Simulation summary

the aqueous reaction Si(OH)(CH3)(SiH3)2 + H2O2 → Si(OH)(CH3)(SiH3)(OSiH3) + H2O, undissociated molecules at 1 mol/L in pure water, no explicit solvent by ωB97M-V/SMD//B3LYP-D4 (remark: checked against only a few measurements) => Gibbs energy of reaction at 25 °C -534.9 kJ/mol, electronic energy of reaction -551.5 kJ/mol